Calculated properties

According to optB88-vdW//rev-vdW-DF2, the reaction CH3CHCHCH2* → CH2CHCHCH2* + H* on Rh(211) (remark: the same calculation in rev-vdW-DF2 missed its lab check) has an activation energy from the adsorbed reactant of 0.32 eV.
According to DFT-r2SCAN, an O atom (bonded to 3 In and 1 Zn; to 2 In and 1 Zn without the defect; 3.85 Å from the defect) at interstitial H (charge -1; as a hydroxyl; nearest metals Zn at 2.4 Å, In at 2.6 Å, In at 2.6 Å, In at 2.9 Å and Zn at 3.2 Å) in low-density amorphous structure of InGaZnO4 at 4.75 grams per cubic centimetre (remark: not checked against measurements; a learned potential made the glass; it may ionize in a larger cell; metals trap two of the electrons, and in HSE06 such forms are almost never as stable as charge +1; without the cell's charged background, about 0.2 eV higher per unit of positive charge; with the core hole its sign may differ) has an initial-state ΔBE(O 1s) vs. the O mean in the defect-free film of -0.41 eV and an O 1s binding energy shift in the initial-state approximation, relative to the same atom without the defect of 0.18 eV.